First-principles data

Calculations on Mg2SnGeO6 (Cm) with MACE-MPA-0 (machine-learned potential) (remark: doubtful: the cell and its end members may not have kept one structure) yield a formation energy referenced to the Cm phases of MgGeO<sub>3</sub> and MgSnO<sub>3</sub> of -19.29 meV/atom.